Calculated properties

At the crystal optics for second-harmonic generation (r²SCAN+rVV10's bands, shifted to HSE06's gap) level, BaSi$_3$P$_2$S$_4$ in C2, no. 5 (wavelength: 2090) shows a walk-off of the best phase-matched direction at 2090 nm of 2.1 degrees, a birefringence at 2090 nm of 0.106 and a shortest phase-matched harmonic of 559 nm.
At the crystal optics for second-harmonic generation (r²SCAN+rVV10's bands, shifted to HSE06's gap) level, K2BaI4 in I-42d (wavelength: 2090) shows a walk-off of the best phase-matched direction at 2090 nm of 0.4 degrees, a birefringence at 2090 nm of 0.015 and a shortest phase-matched harmonic of 930 nm.